amorphous In-Ga-Zn oxide (In:Ga:Zn = 1:2:1), Ga atom (with a share of the trapped electrons; neighbours O at 1.91, 1.91 and 1.95 Å; nearest metal Ga at 2.48 Å; 1.52 Å from the defect) at an O vacancy (charge 0; the missing O was bonded to 1 In and 2 Ga; nearest metals Ga at 1.5 Å, Ga at 1.8 Å, In at 2.9 Å, In at 2.9 Å and Zn at 3.2 Å) / DFT (r2SCAN) (remark: a learned potential made the glass) / change in atomic-sphere s occupancy Δns (same atom, with the defect minus without) 0.09
amorphous In-Zn oxide (In:Zn = 1:2), In atom (with a share of the trapped electrons; neighbours O at 2.11, 2.21 and 2.22 Å; nearest metal Zn at 2.61 Å; 2.76 Å from the defect) at interstitial H (charge -1; as a hydroxyl; nearest metals In at 2.5 Å, In at 2.6 Å, In at 2.8 Å, In at 2.9 Å and In at 3.3 Å) / DFT (r2SCAN) (remark: a learned potential made the glass; metals trap two of the electrons, and in HSE06 such forms are almost never as stable as charge +1; includes a lasting rearrangement of the glass) / change in atomic-sphere s occupancy Δns (same atom, with the defect minus without) 0.23
amorphous 1:3:2 indium-gallium-zinc oxide, Zn atom (with a share of the trapped electrons; neighbours O at 1.94 and 1.98 Å; nearest metal Ga at 2.43 Å; 1.22 Å from the defect) at an O vacancy with one H 3.9 Å away (charge -1; as H on metal; the missing O was bonded to 2 Ga and 1 Zn; the metals nearest to the vacant site are Zn at 1.2 Å, Ga at 1.8 Å, Ga at 2.2 Å, Zn at 3.1 Å and Zn at 3.6 Å) / DFT (r2SCAN) (remark: a learned potential made the glass; metals trap two of the electrons, and in HSE06 such forms are almost never as stable as charge +1; includes a lasting rearrangement of the glass) / change in atomic-sphere s occupancy Δns (same atom, with the defect minus without) 0.12
amorphous Ga-Zn oxide (Ga:Zn = 5:1), Ga atom (with a share of the trapped electrons; neighbours O at 1.90, 1.93 and 2.05 Å; nearest metal Ga at 2.49 Å; 1.74 Å from the defect) at an O vacancy (charge 0; the missing O was bonded to 3 Ga; nearest metals Ga at 1.5 Å, Ga at 1.7 Å, Ga at 2.4 Å, Ga at 3.1 Å and Ga at 3.4 Å) / DFT (r2SCAN) (remark: a learned potential made the glass) / change in atomic-sphere s occupancy Δns (same atom, with the defect minus without) 0.16
a-In-Zn-O (cation ratio In:Zn = 1:1), Zn atom (with a share of the trapped electrons; neighbours O at 1.95, 1.98 and 2.05 Å; nearest metal In at 2.64 Å; 1.61 Å from the defect) at an O vacancy (charge 0; the missing O was bonded to 3 In and 1 Zn; nearest metals Zn at 1.6 Å, In at 2.0 Å, In at 2.0 Å, In at 2.9 Å and In at 3.1 Å) / DFT (r2SCAN) (remark: a learned potential made the glass) / change in atomic-sphere s occupancy Δns (same atom, with the defect minus without) 0.06
amorphous In-Ga-Zn oxide (In:Ga:Zn = 3:1:1), Ga atom (with a share of the trapped electrons; neighbours O at 1.90, 1.99, 2.02 and 2.04 Å; nearest metal In at 2.85 Å; 1.82 Å from the defect) at an O vacancy (charge 0; the missing O was bonded to 1 In and 2 Ga; nearest metals In at 1.4 Å, Ga at 1.8 Å, Ga at 2.3 Å, In at 3.5 Å and In at 3.5 Å) / DFT (r2SCAN) (remark: a learned potential made the glass; it may ionize in a larger cell) / change in atomic-sphere s occupancy Δns (same atom, with the defect minus without) 0.07
amorphous InGaZnO4 (cooled at 3 K/ps), Zn atom (with a share of the trapped electrons; neighbours O at 2.01, 2.07 and 2.07 Å; nearest metal Ga at 2.40 Å; 1.41 Å from the defect) at an O vacancy with one H 3.6 Å away (charge -1; as H on metal; the missing O was bonded to 2 In and 1 Zn; the metals nearest to the vacant site are Zn at 1.4 Å, Ga at 1.5 Å, In at 2.4 Å, Zn at 2.9 Å and Zn at 3.5 Å) / DFT (r2SCAN) (remark: a learned potential made the glass; metals trap two of the electrons, and in HSE06 such forms are almost never as stable as charge +1) / change in atomic-sphere s occupancy Δns (same atom, with the defect minus without) 0.08
amorphous 2:1:3 indium-gallium-zinc oxide, In atom (with a share of the trapped electrons; neighbours O at 2.09, 2.14, 2.16 and 2.54 Å; nearest metal Zn at 2.52 Å; 1.72 Å from the defect) at an O vacancy (charge 0; the missing O was bonded to 3 In and 1 Zn; nearest metals In at 1.7 Å, Zn at 1.9 Å, In at 2.5 Å, In at 2.6 Å and In at 3.2 Å) / DFT (r2SCAN) (remark: a learned potential made the glass; includes a lasting rearrangement of the glass) / change in atomic-sphere s occupancy Δns (same atom, with the defect minus without) 0.15
a-Ga-Zn-O (cation ratio Ga:Zn = 1:1), Ga atom (with a share of the trapped electrons; neighbours O at 1.86, 1.87 and 1.89 Å; nearest metal Ga at 2.58 Å; 2.88 Å from the defect) at interstitial H (charge -1; as a hydroxyl; nearest metals Zn at 2.6 Å, Ga at 2.6 Å, Zn at 2.7 Å, Zn at 2.8 Å and Ga at 2.9 Å) / DFT (r2SCAN) (remark: a learned potential made the glass; metals trap two of the electrons) / change in atomic-sphere s occupancy Δns (same atom, with the defect minus without) 0.06